Computed values

compound & space group & system & theory & result \\
\hline
marcasite-type ruthenium ditelluride & Pnnm & temperature: 300 & Boltzmann equation in r2SCAN & mean lattice thermal conductivity in r2SCAN at 300 K 23.3 W/(m K); lattice thermal conductivity in its worst direction at 300 K by the Boltzmann equation in r2SCAN 21.16 W/(m K); ratio of the best direction's lattice thermal conductivity to the worst's at 300 K by the Boltzmann equation in r2SCAN 1.24; mean width of the phonons, as a share of their frequency, at 300 K by the Boltzmann equation in r2SCAN 0.20 %; share of the lattice thermal conductivity that is tunnelling between modes at 300 K by the Boltzmann equation in r2SCAN 0.17 % \\
LaFe$_{3}$IrSb$_{12}$ & R-3 & temperature: 300 & Boltzmann equation in r2SCAN & mean lattice thermal conductivity in r2SCAN at 300 K 3.27 W/(m K); lattice thermal conductivity in its worst direction at 300 K by the Boltzmann equation in r2SCAN 3.22 W/(m K); ratio of the best direction's lattice thermal conductivity to the worst's at 300 K by the Boltzmann equation in r2SCAN 1.05; mean width of the phonons, as a share of their frequency, at 300 K by the Boltzmann equation in r2SCAN 0.90 %; share of the lattice thermal conductivity that is tunnelling between modes at 300 K by the Boltzmann equation in r2SCAN 5.00 % \\
HgSbO3 & P41212 & temperature: 300 & Boltzmann equation in r2SCAN & mean lattice thermal conductivity in r2SCAN at 300 K 1.18 W/(m K); lattice thermal conductivity in its worst direction at 300 K by the Boltzmann equation in r2SCAN 1.05 W/(m K); ratio of the best direction's lattice thermal conductivity to the worst's at 300 K by the Boltzmann equation in r2SCAN 1.37; mean width of the phonons, as a share of their frequency, in r2SCAN at 300 K 5.4 %; share of the lattice thermal conductivity that is tunnelling between modes at 300 K by the Boltzmann equation in r2SCAN 43.07 % \\
Rb5SnP3 & Pnma & temperature: 300 & Boltzmann equation in r2SCAN & mean lattice thermal conductivity in r2SCAN at 300 K 0.37 W/(m K); lattice thermal conductivity in its worst direction at 300 K by the Boltzmann equation in r2SCAN 0.31 W/(m K); ratio of the best direction's lattice thermal conductivity to the worst's at 300 K by the Boltzmann equation in r2SCAN 1.33; mean width of the phonons, as a share of their frequency, at 300 K by the Boltzmann equation in r2SCAN 6.80 %; share of the lattice thermal conductivity that is tunnelling between modes at 300 K by the Boltzmann equation in r2SCAN 45.00 % \\
CsSnBi & Pnma & temperature: 300 & Boltzmann equation in r2SCAN & mean lattice thermal conductivity in r2SCAN at 300 K 0.14 W/(m K); lattice thermal conductivity in its worst direction at 300 K by the Boltzmann equation in r2SCAN 0.12 W/(m K); ratio of the best direction's lattice thermal conductivity to the worst's at 300 K by the Boltzmann equation in r2SCAN 1.34; mean width of the phonons, as a share of their frequency, at 300 K by the Boltzmann equation in r2SCAN 7.70 %; share of the lattice thermal conductivity that is tunnelling between modes at 300 K by the Boltzmann equation in r2SCAN 34.00 % \\
KNiF5 & P212121 & temperature: 300 & Boltzmann equation in r2SCAN & mean lattice thermal conductivity in r2SCAN at 300 K 0.87 W/(m K); lattice thermal conductivity in its worst direction at 300 K by the Boltzmann equation in r2SCAN 0.70 W/(m K); ratio of the best direction's lattice thermal conductivity to the worst's at 300 K by the Boltzmann equation in r2SCAN 1.70; mean width of the phonons, as a share of their frequency, at 300 K by the Boltzmann equation in r2SCAN 3.80 %; share of the lattice thermal conductivity that is tunnelling between modes at 300 K by the Boltzmann equation in r2SCAN 27.00 % \\
YWB4 & Pbam & temperature: 300 & Boltzmann equation in r2SCAN & mean lattice thermal conductivity in r2SCAN at 300 K 42.1 W/(m K); lattice thermal conductivity in its worst direction at 300 K by the Boltzmann equation in r2SCAN 33.59 W/(m K); ratio of the best direction's lattice thermal conductivity to the worst's at 300 K by the Boltzmann equation in r2SCAN 1.65; mean width of the phonons, as a share of their frequency, at 300 K by the Boltzmann equation in r2SCAN 0.37 %; share of the lattice thermal conductivity that is tunnelling between modes at 300 K by the Boltzmann equation in r2SCAN 0.58 % \\
ZrSn$_{2}$O$_{6}$ & P4$_{2}$/mnm & temperature: 300 & Boltzmann equation in r2SCAN & mean lattice thermal conductivity in r2SCAN at 300 K 25.0 W/(m K); lattice thermal conductivity in its worst direction at 300 K by the Boltzmann equation in r2SCAN 22.74 W/(m K); ratio of the best direction's lattice thermal conductivity to the worst's at 300 K by the Boltzmann equation in r2SCAN 1.30; mean width of the phonons, as a share of their frequency, at 300 K by the Boltzmann equation in r2SCAN 1.14 %; share of the lattice thermal conductivity that is tunnelling between modes at 300 K by the Boltzmann equation in r2SCAN 2.15 % \\